Relaxed structures from a DFT study of S on Zn's site at the perfect screw dislocation in ZnS (F-43m)

They can include metastable forms and reference structures, such as a clean host or a free molecule. Learned potentials proposed many of the starting structures, and made any amorphous part.

The defect in the dipole's cell (S289Zn287), relaxed in r2SCAN:
576
Lattice="20.1315 -18.6379 1.9058 19.5898 18.6379 -1.9058 0 0 15.2456" pbc="T T T"
S 11.75 8.874 -0.878
Zn 27.189 9.752 -0.771
Zn 13.945 9.653 -0.656
S 22.758 5.893 -0.574
S 24.973 9.008 -0.631
S 13.953 11.979 -0.597
Zn 18.349 6.585 -0.536
S 18.359 8.916 -0.533
Zn 20.549 9.722 -0.525
S 20.549 12.05 -0.402
Zn 16.136 12.78 -0.427
Zn 22.741 12.847 -0.446
S 16.109 15.102 -0.192
S 22.7 15.174 -0.217
Zn 18.283 15.912 -0.143
S 1.877 -0.374 0.154
Zn 4.057 0.431 0.211
Zn 37.162 0.359 0.234
Zn 25.17 -2.61 0.278
S 34.979 -0.447 0.312
Zn 11.93 -2.748 0.404
S 8.47 -0.354 0.411
S 4.021 2.753 0.444
Zn 30.56 0.172 0.512
Zn 32.691 3.407 0.603
Zn 6.212 3.531 0.626
S 28.504 -0.858 0.681
S 6.214 5.857 0.681
S 29.821 -3.704 0.822
S 30.489 2.567 0.761
S 32.69 5.754 0.759
Zn 29.73 -5.967 0.947
Zn 8.426 6.585 0.911
Zn 28.296 6.62 0.97
Zn 10.656 9.608 1.031
Zn 9.804 -5.764 1.119
S 10.651 2.668 1.081
Zn 25.987 3.645 1.121
S 28.292 8.95 1.109
Zn 10.635 0.344 1.165
S 12.851 5.761 1.151
S 26.061 5.941 1.186
S 7.598 -6.551 1.294
Zn 12.861 3.428 1.284
Zn 15.048 6.549 1.295
Zn 21.648 6.637 1.344
S 15.055 8.879 1.262
Zn 23.859 9.757 1.298
S 9.817 -3.433 1.359
S 17.273 2.683 1.447
S 23.83 2.836 1.388
S 19.461 5.827 1.377
S 21.663 8.965 1.375
Zn 17.246 9.68 1.371
S 23.861 12.086 1.439
Zn 23.846 0.527 1.519
Zn 19.456 3.498 1.471
S 17.246 12.008 1.475
Zn 19.432 12.814 1.517
Zn 31.827 -2.821 1.601
Zn 5.296 -2.66 1.625
S 15.13 -0.464 1.579
S 21.722 -0.361 1.717
Zn 17.31 0.355 1.66
S 19.396 15.139 1.741
Zn 21.578 15.947 1.718
S 19.697 -3.495 2.084
Zn 15.267 -2.767 2.087
Zn 21.88 -2.676 2.097
S 5.166 -0.355 2.099
S 38.299 -0.409 2.104
Zn 0.76 0.399 2.081
Zn 19.736 -15.147 2.315
Zn 19.723 -5.827 2.305
S 13.095 -3.562 2.317
S 26.33 -3.397 2.286
Zn 33.774 0.279 2.269
Zn 7.337 0.445 2.32
S 17.543 -15.948 2.355
S 19.735 -12.814 2.427
Zn 21.931 -12.014 2.448
S 21.942 -9.679 2.438
Zn 17.523 -8.966 2.448
S 17.532 -6.633 2.356
S 24.15 -6.541 2.392
S 31.598 -0.553 2.442
Zn 35.993 3.436 2.373
Zn 15.307 -12.097 2.519
Zn 24.141 -8.883 2.517
Zn 26.362 -5.77 2.517
Zn 28.579 -2.818 2.49
S 33.793 2.631 2.485
S 7.328 2.761 2.544
S 15.324 -9.761 2.571
Zn 13.116 -5.877 2.553
S 28.561 -9.723 2.72
Zn 29.468 3.412 2.697
Zn 31.581 6.543 2.689
Zn 10.909 -8.922 2.846
S 26.838 0.765 2.808
S 29.356 5.745 2.849
S 9.537 5.796 2.848
S 30.817 -6.721 2.884
Zn 9.533 3.465 2.943
S 10.911 -6.589 2.979
Zn 11.75 6.534 3.043
S 11.757 8.859 2.968
Zn 27.185 9.746 3.041
S 27.012 2.848 3.102
Zn 24.949 6.666 3.124
Zn 32.989 -5.906 3.224
Zn 6.476 -5.78 3.232
S 11.807 -0.529 3.223
S 13.964 2.641 3.222
S 16.156 5.778 3.217
S 24.973 8.99 3.189
Zn 13.954 9.64 3.166
S 13.962 11.963 3.236
Zn 16.155 3.446 3.332
Zn 22.739 3.558 3.319
S 22.758 5.88 3.252
Zn 18.346 6.586 3.278
S 18.356 8.916 3.279
Zn 20.546 9.723 3.289
Zn 8.597 -2.622 3.42
Zn 13.981 0.301 3.434
S 20.568 2.735 3.393
S 20.547 12.051 3.41
Zn 16.142 12.773 3.392
Zn 22.739 12.849 3.366
S 32.993 -3.592 3.475
S 6.426 -3.445 3.483
S 25.05 -0.105 3.478
Zn 35.144 -2.764 3.649
S 18.443 -0.414 3.597
Zn 20.616 0.412 3.606
S 16.115 15.096 3.634
S 22.699 15.176 3.595
Zn 18.287 15.912 3.672
S 16.387 -3.547 4.01
Zn 18.565 -2.731 3.961
S 1.878 -0.374 3.963
Zn 4.057 0.432 4.022
Zn 37.161 0.355 4.034
S 23.057 -3.395 4.051
S 34.979 -0.458 4.109
S 20.852 -15.912 4.206
S 20.849 -6.572 4.225
Zn 11.929 -2.75 4.215
Zn 25.311 -2.821 4.234
S 8.47 -0.355 4.224
Zn 23.042 -15.115 4.259
Zn 18.615 -12.059 4.337
Zn 20.833 -8.914 4.335
Zn 16.415 -5.873 4.256
Zn 23.045 -5.765 4.275
S 4.023 2.755 4.255
S 16.416 -12.863 4.409
S 23.039 -12.784 4.355
S 18.635 -9.722 4.352
S 25.245 -9.671 4.437
S 14.223 -6.665 4.446
Zn 32.665 3.394 4.419
Zn 6.214 3.537 4.437
Zn 25.238 -12.003 4.478
Zn 14.209 -8.996 4.489
S 27.46 -6.582 4.462
S 29.715 -3.554 4.536
S 6.217 5.864 4.492
Zn 27.457 -8.917 4.593
Zn 30.322 0.234 4.563
S 30.437 2.598 4.604
S 32.677 5.746 4.57
S 11.998 -9.754 4.72
Zn 29.688 -5.863 4.705
Zn 8.429 6.6 4.722
Zn 28.29 6.596 4.801
Zn 10.64 9.68 4.831
Zn 9.801 -5.768 4.929
S 10.651 2.669 4.894
S 28.287 8.931 4.913
Zn 10.635 0.343 4.978
S 12.853 5.76 4.975
S 26.069 5.868 5.006
S 7.596 -6.557 5.105
Zn 12.861 3.427 5.101
Zn 15.052 6.545 5.112
S 15.06 8.874 5.084
Zn 23.856 9.758 5.11
S 9.815 -3.437 5.17
Zn 25.995 3.562 5.177
S 19.458 5.825 5.19
Zn 21.644 6.637 5.165
S 21.661 8.964 5.187
Zn 17.249 9.677 5.188
S 23.86 12.086 5.249
S 28.29 -0.624 5.323
S 17.272 2.681 5.258
S 23.826 2.787 5.251
Zn 19.454 3.496 5.29
S 17.25 12.005 5.293
Zn 19.434 12.814 5.332
Zn 31.813 -2.771 5.364
Zn 5.295 -2.657 5.437
S 15.13 -0.467 5.387
S 21.767 -0.366 5.519
Zn 17.309 0.352 5.469
Zn 21.579 15.948 5.532
Zn 23.925 0.488 5.555
S 19.398 15.14 5.556
S 19.696 -3.497 5.886
Zn 15.266 -2.771 5.896
Zn 21.88 -2.688 5.929
S 5.168 -0.353 5.91
S 38.299 -0.407 5.909
Zn 0.76 0.4 5.89
Zn 19.73 -15.152 6.122
Zn 19.72 -5.829 6.118
S 13.094 -3.566 6.126
Zn 33.835 0.3 6.064
Zn 7.338 0.45 6.132
S 17.537 -15.953 6.16
S 19.729 -12.82 6.235
S 21.935 -9.689 6.247
S 17.529 -6.636 6.165
S 24.139 -6.567 6.203
S 26.371 -3.506 6.176
Zn 15.295 -12.103 6.328
Zn 21.926 -12.023 6.257
Zn 17.517 -8.97 6.259
Zn 24.134 -8.903 6.325
S 31.67 -0.527 6.261
S 33.804 2.646 6.289
S 15.318 -9.766 6.381
Zn 13.112 -5.882 6.362
Zn 26.358 -5.837 6.358
Zn 28.599 -2.662 6.352
S 7.33 2.767 6.355
S 28.56 -9.705 6.533
Zn 31.597 6.568 6.505
Zn 29.378 3.463 6.557
Zn 10.903 -8.933 6.656
S 30.78 -6.63 6.664
S 9.537 5.808 6.659
S 29.388 5.801 6.673
S 10.908 -6.597 6.786
Zn 9.534 3.474 6.753
Zn 11.743 6.568 6.849
S 11.741 8.901 6.768
Zn 27.187 9.743 6.848
S 27.183 2.716 6.939
Zn 24.957 6.663 6.933
Zn 32.977 -5.885 7.03
Zn 6.475 -5.78 7.042
S 11.807 -0.53 7.034
S 13.967 2.637 7.034
S 16.16 5.775 7.031
S 24.974 8.987 6.991
Zn 13.947 9.653 6.974
S 13.95 11.977 7.04
Zn 27.238 0.362 7.088
Zn 16.158 3.443 7.146
S 22.76 5.876 7.062
Zn 18.349 6.583 7.094
S 18.361 8.914 7.093
Zn 20.549 9.723 7.103
Zn 8.596 -2.622 7.231
Zn 13.983 0.298 7.245
S 20.562 2.725 7.206
Zn 22.73 3.553 7.17
S 20.55 12.051 7.223
Zn 16.136 12.777 7.202
Zn 22.741 12.849 7.179
S 32.959 -3.57 7.264
S 6.426 -3.444 7.294
S 18.444 -0.418 7.398
S 25.03 -0.37 7.4
Zn 20.623 0.396 7.411
S 16.103 15.1 7.44
S 22.7 15.176 7.407
Zn 35.124 -2.759 7.457
Zn 18.278 15.913 7.482
S 16.387 -3.545 7.818
Zn 18.567 -2.735 7.77
S 1.881 -0.371 7.772
Zn 4.06 0.435 7.833
Zn 37.177 0.36 7.846
S 22.987 -3.47 7.863
S 34.996 -0.451 7.922
S 20.852 -15.911 8.013
S 20.829 -6.597 8.037
Zn 11.929 -2.751 8.025
Zn 25.18 -2.676 7.965
S 8.47 -0.353 8.034
Zn 16.413 -15.194 8.085
Zn 23.042 -15.113 8.069
Zn 18.616 -12.062 8.147
Zn 20.825 -8.93 8.147
Zn 16.417 -5.87 8.067
Zn 23.026 -5.804 8.09
S 4.025 2.758 8.066
S 16.417 -12.858 8.217
S 23.04 -12.783 8.164
S 18.629 -9.728 8.162
S 25.247 -9.668 8.249
Zn 32.707 3.439 8.231
Zn 6.215 3.541 8.249
Zn 25.24 -12 8.29
Zn 14.216 -8.985 8.301
S 14.225 -6.656 8.256
S 27.467 -6.583 8.298
Zn 30.479 0.322 8.295
S 6.22 5.868 8.305
Zn 27.459 -8.915 8.418
S 29.69 -3.479 8.375
S 30.502 2.67 8.412
S 32.703 5.781 8.384
S 12.007 -9.732 8.532
Zn 29.677 -5.806 8.528
Zn 8.431 6.607 8.537
Zn 28.287 6.618 8.608
Zn 10.633 9.718 8.643
Zn 9.801 -5.768 8.738
S 10.651 2.671 8.703
S 28.289 8.953 8.727
Zn 10.635 0.345 8.787
Zn 26.059 3.554 8.83
S 12.853 5.764 8.772
S 26.072 5.883 8.806
S 7.596 -6.558 8.912
Zn 12.86 3.431 8.906
Zn 15.05 6.55 8.92
S 15.059 8.88 8.888
Zn 23.862 9.753 8.919
S 9.815 -3.437 8.979
S 28.324 -0.375 9.037
S 23.87 2.761 9.039
S 19.463 5.821 9.002
Zn 21.65 6.635 8.975
S 21.665 8.963 8.998
Zn 17.249 9.68 8.996
S 17.274 2.679 9.07
Zn 19.457 3.491 9.105
S 17.249 12.008 9.099
S 23.863 12.083 9.059
Zn 19.433 12.817 9.141
Zn 5.296 -2.657 9.249
Zn 31.812 -2.746 9.177
S 15.133 -0.466 9.197
S 21.719 -0.38 9.341
Zn 17.315 0.35 9.277
Zn 23.894 0.431 9.271
Zn 21.577 15.951 9.342
S 19.396 15.142 9.364
S 19.678 -3.505 9.701
Zn 15.268 -2.769 9.706
Zn 21.863 -2.696 9.736
S 5.166 -0.352 9.722
S 38.312 -0.405 9.718
Zn 0.77 0.404 9.7
Zn 19.738 -15.148 9.932
Zn 19.718 -5.833 9.931
S 13.095 -3.561 9.936
S 26.318 -3.433 9.925
Zn 33.85 0.318 9.872
Zn 7.337 0.45 9.943
S 17.546 -15.947 9.967
S 19.736 -12.816 10.044
S 17.527 -6.634 9.978
S 24.147 -6.557 10.017
Zn 15.317 -12.085 10.142
Zn 21.932 -12.018 10.068
S 21.942 -9.685 10.059
Zn 17.524 -8.964 10.072
Zn 24.143 -8.892 10.139
Zn 28.493 -2.579 10.129
S 31.68 -0.504 10.058
S 33.829 2.662 10.101
S 15.326 -9.752 10.194
Zn 13.114 -5.876 10.173
Zn 26.354 -5.77 10.162
S 7.329 2.766 10.166
Zn 31.606 6.588 10.316
S 28.564 -9.698 10.352
Zn 29.401 3.494 10.359
Zn 10.906 -8.921 10.468
S 30.76 -6.584 10.487
S 9.539 5.804 10.47
S 29.399 5.834 10.481
S 10.909 -6.586 10.598
Zn 9.534 3.471 10.564
S 11.752 8.886 10.553
S 27.173 2.842 10.717
Zn 11.747 6.557 10.65
Zn 24.967 6.654 10.734
Zn 27.187 9.748 10.663
Zn 32.97 -5.876 10.84
S 11.808 -0.529 10.844
Zn 27.157 0.534 10.837
S 13.964 2.639 10.841
S 16.158 5.777 10.838
S 24.977 8.985 10.804
Zn 13.949 9.658 10.781
S 13.954 11.982 10.843
Zn 6.478 -5.782 10.852
Zn 22.765 3.537 10.941
S 22.769 5.867 10.867
Zn 18.348 6.585 10.899
S 18.359 8.916 10.901
Zn 20.548 9.726 10.909
Zn 8.598 -2.622 11.042
S 20.578 2.728 11.014
Zn 16.154 3.444 10.954
S 20.549 12.053 11.031
Zn 16.137 12.78 11.01
Zn 22.741 12.85 10.986
S 32.944 -3.562 11.072
S 6.427 -3.445 11.104
Zn 13.984 0.299 11.054
S 18.433 -0.416 11.215
S 25.005 -0.335 11.177
Zn 20.611 0.4 11.225
S 16.109 15.102 11.245
S 22.7 15.177 11.216
Zn 35.116 -2.76 11.269
Zn 18.282 15.917 11.291
S 16.382 -3.543 11.633
Zn 18.56 -2.732 11.582
S 1.877 -0.37 11.589
Zn 4.057 0.434 11.646
S 22.997 -3.454 11.671
S 35.02 -0.447 11.717
Zn 37.196 0.365 11.653
S 20.857 -15.907 11.825
S 20.838 -6.589 11.848
Zn 11.931 -2.749 11.837
Zn 25.194 -2.632 11.771
S 8.47 -0.354 11.845
Zn 16.435 -15.185 11.898
Zn 23.047 -15.109 11.881
Zn 16.418 -5.866 11.879
Zn 23.035 -5.785 11.902
S 4.022 2.758 11.879
S 16.433 -12.849 12.029
S 23.045 -12.778 11.977
Zn 18.629 -12.055 11.959
S 18.639 -9.721 11.974
Zn 20.834 -8.922 11.958
Zn 32.728 3.459 12.037
Zn 25.244 -11.992 12.102
S 25.254 -9.66 12.063
Zn 14.222 -8.975 12.112
S 14.226 -6.648 12.069
S 27.467 -6.551 12.098
Zn 30.467 0.369 12.07
Zn 6.214 3.539 12.06
S 6.217 5.866 12.117
Zn 27.462 -8.887 12.228
S 30.523 2.712 12.218
S 32.715 5.798 12.193
S 12.013 -9.715 12.344
S 29.617 -3.381 12.257
Zn 8.428 6.602 12.345
Zn 29.66 -5.718 12.356
Zn 28.294 6.621 12.418
Zn 10.645 9.672 12.43
S 10.652 2.669 12.514
S 28.292 8.956 12.543
Zn 9.803 -5.765 12.551
S 28.298 -0.257 12.636
Zn 10.636 0.344 12.598
Zn 26.064 3.571 12.644
S 12.854 5.761 12.579
S 26.074 5.899 12.629
S 7.597 -6.553 12.727
Zn 12.861 3.428 12.717
Zn 15.05 6.551 12.729
S 15.057 8.88 12.696
Zn 23.86 9.76 12.722
S 9.817 -3.433 12.791
S 23.874 2.78 12.847
S 19.461 5.826 12.808
Zn 21.648 6.64 12.767
S 21.663 8.968 12.804
Zn 17.248 9.68 12.806
S 17.271 2.682 12.878
Zn 19.454 3.495 12.9
S 17.249 12.008 12.909
S 23.862 12.089 12.869
Zn 31.789 -2.758 12.985
S 15.127 -0.465 13.01
Zn 19.434 12.815 12.952
Zn 5.296 -2.658 13.059
Zn 17.306 0.353 13.089
Zn 23.897 0.45 13.053
S 21.723 -0.369 13.153
S 19.397 15.14 13.174
Zn 21.578 15.947 13.153
S 19.679 -3.5 13.513
Zn 15.268 -2.767 13.521
Zn 21.862 -2.685 13.533
S 5.166 -0.354 13.533
S 38.3 -0.404 13.542
Zn 0.761 0.402 13.518
Zn 19.746 -15.143 13.745
Zn 19.721 -5.828 13.738
S 26.343 -3.403 13.725
Zn 33.898 0.326 13.662
S 17.555 -15.943 13.783
S 17.531 -6.629 13.789
S 24.161 -6.545 13.829
S 13.096 -3.559 13.751
S 31.735 -0.498 13.776
Zn 7.337 0.447 13.753
S 19.741 -12.811 13.859
Zn 21.937 -12.013 13.88
S 21.947 -9.679 13.871
Zn 17.531 -8.959 13.882
Zn 24.147 -8.881 13.95
S 33.832 2.664 13.912
Zn 15.329 -12.075 13.951
S 15.333 -9.743 14.005
Zn 13.116 -5.874 13.987
Zn 26.37 -5.739 13.967
S 7.328 2.763 13.977
Zn 28.498 -2.407 14.097
Zn 31.609 6.581 14.125
S 28.561 -9.704 14.156
S 30.788 -6.646 14.249
Zn 29.412 3.479 14.17
Zn 10.909 -8.917 14.281
S 9.538 5.798 14.278
S 29.401 5.817 14.295
S 10.911 -6.583 14.412
Zn 9.533 3.467 14.375
S 27.177 2.817 14.546
Zn 11.748 6.547 14.461
Zn 24.951 6.687 14.529
Zn 32.969 -5.866 14.644
Zn 27.202 0.507 14.604
S 16.158 5.779 14.65
Zn 6.478 -5.779 14.665
S 11.807 -0.528 14.657
S 13.966 2.64 14.654
Zn 22.729 3.571 14.713
S 20.562 2.735 14.819
Zn 16.157 3.446 14.765
S 32.968 -3.554 14.871
S 6.428 -3.444 14.916
Zn 8.599 -2.622 14.854
Zn 13.983 0.301 14.868
S 18.43 -0.415 15.028
S 25.019 -0.31 14.97
Zn 20.601 0.406 15.026
Zn 35.124 -2.75 15.072
S 16.388 -3.542 15.447
Zn 18.568 -2.731 15.398
S 22.993 -3.45 15.477
S 20.853 -15.909 15.642
Zn 16.436 -15.181 15.712
Zn 23.043 -15.112 15.694
S 20.837 -6.586 15.658
Zn 16.421 -5.866 15.691
Zn 23.033 -5.785 15.702
S 16.431 -12.847 15.843
S 23.04 -12.782 15.791
Zn 18.629 -12.053 15.772
S 18.638 -9.72 15.787
Zn 20.834 -8.92 15.768
Zn 25.238 -12 15.914
S 25.242 -9.668 15.875
Zn 14.223 -8.979 15.924
S 14.229 -6.651 15.881
S 27.469 -6.582 15.907
Zn 27.45 -8.914 16.035
S 12.014 -9.722 16.157
